When intact adsorbed NH3 on bare Mo(110) (coverage 0.89 per nm²) is calculated with r2SCAN on r2SCAN+rVV10 geometries, the WF after adsorption is 3.91 eV. When intact adsorbed Zr(NMe2)4 on Ru(0001), with a full layer of H in fcc hollows (coverage 0.99 per nm²) is calculated with r2SCAN on r2SCAN+rVV10 geometries (remark: partly dissociated, with a bond stretched by over 18%; a bond of the surface opens), the WF after adsorption is 3.72 eV. When reacted HBr (split into Br (on Ir) and H (on Ir)) on clean Ir(111) (surface coverage 0.98 nm⁻²) is calculated with r2SCAN on r2SCAN+rVV10 geometries (remark: other products may be lower), the WF after adsorption is 5.25 eV. When intact adsorbed AsH3 on bare NiAl(110) (coverage 1.08 per nm²) is calculated with r2SCAN on r2SCAN+rVV10 geometries (remark: at best metastable, as a reacted form is lower), the WF after adsorption is 4.15 eV.